First-principles data

[HSE] amorphous Al2O3 on β-Ga2O3(-201), Ga atom (bonded to 4 O at 1.81 to 2.19 Å; 3.0 Å from the defect's centre; 4.3 Å into the β-Ga2O3 from the interface) at an O vacancy (charge +2; 3.1 Å into the β-Ga2O3 from the interface) in a stack (remark: one small model of the interface; the glass has partly ordered): gallium partial atomic charge (IAO scheme, ground state) = 1.16 e
[PBE0-D3(BJ)//ωB97X-D3(BJ)] the gas-phase protolysis Rh(NH2)2F4 + NH3 → Rh(NH2)3F3 + HF (remark: the same calculation in ωB97M-V missed its lab check on activation energies; spin-contaminated; part of the path wasn't followed, so the barrier may be higher): doublet TS enthalpy relative to isolated reactants (T = 298 K) = 101.2 kJ mol⁻¹
[r²SCAN] Aurivillius-phase strontium bismuth tantalum oxide (Cmc2_1, no. 36), Ga-on-Ta substitution: number of unpaired electrons per defect of charge +1 = 1, number of unpaired electrons per defect of charge -2 = 0.0
[r2SCAN+rVV10] Si(OEt)4 adsorbed on bare Ti(0001), coverage 0.84 per nm², intact (remark: the slab's magnetism is unchecked; the slab's magnetism is probably much exaggerated; at best metastable, as a reacted form is lower in r2SCAN+rVV10; some Bader basins are ill defined): sum of the net atomic Bader charges over the adsorbate = -1.16 e
[binary-encounter-Bethe (BEB) theory on G0W0 levels//ωB97X-D3(BJ)] gaseous SeCl(NCO), name: chloro(isocyanato)selenium (remark: not checked against measurements): electron energy at which the ionization cross section peaks = 76 eV
[HISS] V_O–2H complex near the interface of a-HfO2 on a-SiO2, 5.5 Å into the amorphous SiO2 from interface 1 (remark: one site in one model; shallow levels aren't counted; the passivant doesn't stay bonded at the defect; its depth differs with its charge): stable charge state at the a-HfO2 VBM = 4 e, most stable charge state when E_F lies at the CBM of a-HfO2 = 0.00 e
[rev-vdW-DF2] reaction 1/2 [Al(N(CH3)2)3]2(g) + Ni(CH2CHCH2)2(g) → NiAl(s) + 3 CH3NCH2(g) + 2 C2H2(g) + 3/2 H2(g) + 2 CH3(g) (remark: this method missed its lab check, putting depositions too far uphill): ΔE_rxn (electronic) = 10.59 eV, reaction free energy ΔG(T = 200 °C, p_i = 1 bar for each gas) = 4.33 eV, reaction free energy ΔG(T = 300 °C, p_i = 1 bar for each gas) = 3.22 eV, reaction free energy ΔG(T = 400 °C, p_i = 1 bar for each gas) = 2.10 eV
[r²SCAN] amorphous mixed oxide of indium, gallium and zinc in the atomic proportions 3:1:1, O atom (bonded to 4 In; 3.99 Å from the defect) at an O vacancy holding one H (charge +1; as H on metal; the missing O was bonded to 2 In and 1 Ga; nearest metals Ga at 1.8 Å, In at 2.1 Å, In at 2.6 Å, In at 3.2 Å and In at 3.7 Å) (remark: such values missed their lab check; a learned potential made the glass): ¹⁷O NMR quadrupolar coupling parameter C_Q = 2.91 MHz, asymmetry η_Q of the quadrupole coupling tensor = 0.50
[r2SCAN+rVV10] clean (110) surface of molybdenum, band of the skeletal bend at C bonded to O and W (mixed with the skeletal bend at W bonded to five C and four Mo; skeletal bend at C bonded to three Mo, O and W; 3 modes per cell) at the reacting site after the step W(CO)6 → W(CO)5* + CO*, 1.1 nm² cell (remark: such values missed their lab check in r2SCAN+rVV10; the product may have lower forms): ω_harm (intensity-weighted mean) = 510 cm⁻¹
[r²SCAN] N on Si's site with added H near the interface of Si2N2O on Si(001), 3.9 Å into the Si from interface 1 (remark: one site in one model; includes a wider rearrangement of the stack; not checked against measurements): binding energy E_b vs. H_i located 8.4 Å into the Si (E_F at the Si CBM, positive = bound) = 2.71 eV
[r2SCAN+rVV10] XeF2 adsorbed on bare Al(111), coverage 0.91 per nm², reacted: split into Xe (unbound) and 2 × F (on Al), 2 Xe-F bonds opened: adsorbate-induced work function change = 0.66 eV
[DD-PBE0 on HSE06 geometries] ordered Hf0.5Zr0.5O2 (Pc, no. 7), W-on-Hf substitution adjacent to an O interstitial, polar orthorhombic phase, Hf and Zr in alternate (001) planes, charge -1, spin 1/2, about C1 symmetry, nucleus: O with 1 W at 2.10 Å, 2 Zr at 2.22 to 2.38 Å and 1 Hf at 2.31 Å, 2.1 Å from the atom with the most spin: ¹⁷O A_iso = 0.53 MHz, ¹⁷O dipolar hyperfine coupling T (A∥ = a_iso + 2T) = -5.24 MHz, N↑ − N↓ in the atom's Voronoi cell = 0.045 electrons
[r2SCAN molecular dynamics] aminated monoclinic HfO2(001), with 3.8 bridging NH2 and 3.8 bridging OH per nm², then modified (NH2 replaced by Cl: 0.9 per nm²), recoil ejection of HfCl from the surface, kick along the outward normal to the group HfCl as a whole, which has 5 Hf-O bonds to the surface and whose Hf lies 2.54 Å below the highest atom, 1.06 nm² cell at 0 K (remark: not checked against measurements; it probably comes clear as an ion, and the cost of making it neutral is counted; may be off, as the trajectory didn't conserve energy well): estimated residual outward kinetic energy of HfClO2 after escape, for a recoil energy of 17.14 eV = 0.29 eV
[ωB97M-V/SMD//B3LYP-D4 with no outer waters] aqueous conversion of [Fe(C8H4O4)(H2O)4]⁺ (octahedral, sextet, ligand bound by 2 carboxyl O) to [Fe(C8H5O4)(OH)(H2O)4]⁺ (octahedral, sextet, ligand bound by 1 carboxyl O, protonated at carboxyl O), balanced by liquid water; ligand, in any protonation state: phthalate (remark: not checked against measurements): change in standard Gibbs free energy at 25 °C = 6.9 kJ mol⁻¹
[rev-vdW-DF2] bilayer of α-In2Se3-type Al2Se3 (fourfold side down) on α-In2Se3-type Al2Se3 (fourfold side up) in AcBbA BaAcB stacking, sites lettered from the bottom, anions in capitals (remark: not checked against measurements): valence band edge E_v relative to the vacuum above the top surface = -6.632 eV, E_CBM − E_vac (top side) = -5.122 eV
[GGA-PBEsol] cobalt metal (P6_3/mmc, no. 194), large single-layer 2D island on the (10-10) terrace, unreconstructed, Wulff shape at 0 K from the step along [-12-10] and the step along [0001] (remark: the same calculation in r2SCAN+rVV10 missed its lab check): greatest island width divided by narrowest island width = 1.58, fraction of the island perimeter made up of steps along [-12-10] = 55 %, fraction of the island perimeter made up of steps along [0001] = 45 %
[HSE06 on r2SCAN geometries] amorphous ternary oxide containing indium and zinc in a mole ratio of 2 to 1, O atom (bonded to 3 In at 2.06 to 2.13 Å), defect-free, quenched sample 3 (remark: such values missed their lab check; a learned potential made the glass): ¹⁷O NMR quadrupolar coupling parameter C_Q = 5.87 MHz
[r²SCAN] Nb (Im-3m), H-N pair (interstitial H and interstitial N), 108-site supercell, 2.17 Å apart, sharing 3 host neighbours, H beside 4 Nb, N beside 6 Nb (remark: not checked against measurements; the interaction reaches far, so further shells and periodic images may matter): pair binding energy (positive when binding is favorable) = -0.445 eV
[r²SCAN] 4H-carborundum, Mg-on-Si substitution adjacent to a S-on-C substitution, 4H polytype, charge +1, C3v symmetry: average Mg–C bond length (3 bonds of the defect Mg, 96-site supercell, single k-point) = 2.039 Å, net spin magnetic moment = 1 μB
[PBEsol + Landauer transport] Ti in fcc Ir (at the Σ5 (001) twist GB), substituting for Ir, 2.71 solute atoms per nm² (remark: the same calculation in r2SCAN missed its lab check on pure metals' clean boundaries; may not be converged): additional specific resistance due to the solute = 0.155 fΩ m², area-normalized resistance = 0.756 fΩ m², average electron reflection coefficient = 60.7 %, areal Landauer conductance = 0.8023 ×10¹⁵ S/m²
[RPBE on r2SCAN geometries] iridium(IV) oxide (P4_2/mnm, no. 136), In in solid solution, rich limits set by the pure elements or spontaneous vacancies, ignoring other compounds (remark: the same calculation in r2SCAN missed its lab check): equilibrium activation energy for diffusion by the Ir vacancy mechanism, relative to its most stable site (Ir-rich limit) = 6.19 eV, Q (V_Ir mechanism, equilibrium, O-rich, from the most stable site) = 4.37 eV
[r2SCAN+rVV10] hexagonal La2O3(0001) + 3.3 HF/nm² (adsorbed on the bare surface), 1.20 nm² cell (remark: a rebuilt layer, which a real surface needn't reach): avg. Bader partial charge prior to modification, surface O binding 1 added H = -1.38 e, mean QTAIM (Bader) atomic charge of surface O in the modified surface, 1 added H attached = -1.32 e, initial mean bond distance to back-bonded La neighbours, intact bonds, for surface O that takes up 1 added H = 2.347 Å, mean O–La back-bond length after modification, intact back bonds of surface O bonded to 1 added H = 2.622 Å
[r²SCAN] an extra O atom in amorphous ZrB2, mean over cells, at the highest saddle of the easiest endless path (remark: a learned potential made the glass): d_min(O–host) = 1.45 Å, N_c of O = 3.7
[PBE0-D3(BJ)//ωB97X-D3(BJ)] the gas-phase protolysis Ta(OH)3F2 + H2O → Ta(OH)4F + HF (remark: the same calculation in ωB97M-V missed its lab check on transition metals' reaction enthalpies): ΔH_r(T = 298 K) = 37.0 kJ mol⁻¹